First-principles data

crystal; case; theory; remark; k_t² [%]
Zn₀.₆₇Mg₀.₃₃O (wurtzite), Ga content 4.17% of cation sites, compensating cation vacancies 2.08% of cation sites; σ = 0, single SQS configuration, Zn₂₉Mg₁₆Ga₂O₄₈; r2SCAN meta-GGA; not checked against measurements; 13.0
Zn₀.₆₇Mg₀.₃₃O (wurtzite), La content 4.17% of cation sites, compensating cation vacancies 2.08% of cation sites; σ = 0, single SQS configuration, Zn₂₉Mg₁₆La₂O₄₈; r2SCAN+rVV10; not checked against measurements; 15.5
(Sr, Si)-codoped w-GaN with Sr on 25% and Si on 25% of cation sites; σ = 0, single SQS configuration, Ga₂₄Sr₁₂Si₁₂N₄₈; GGA-PBEsol; "not checked against measurements; functionals disagree widely"; 1.0
ZnO (wurtzite), Ga content 12.5% of cation sites, compensating cation vacancies 6.25% of cation sites; σ = 0, single SQS configuration, Zn₃₉Ga₆O₄₈; GGA-PBEsol; not checked against measurements; 8.7
neodymium-doped wurtzite GaN (33.3% of cation sites); σ = 0, single SQS configuration, Ga₃₂Nd₁₆N₄₈; DFT-LDA; not checked against measurements; 5.5
(Li, Ta)-codoped w-GaN with Li on 16.7% and Ta on 16.7% of cation sites; σ = 0, single SQS configuration, Ga₃₂Li₈Ta₈N₄₈; HSE06 hybrid DFT; "not checked against measurements; functionals disagree widely"; 2.6
cadmium-doped wurtzite ZnS (8.33% of cation sites); σ = 0, single SQS configuration, Zn₄₄Cd₄S₄₈; r2SCAN meta-GGA; not checked against measurements; 0.3
cadmium-doped wurtzite ZnO (8.33% of cation sites); (0001) film, -2% biaxial strain, one Zn₄₄Cd₄O₄₈ SQS; r2SCAN+rVV10; not checked against measurements; 5.7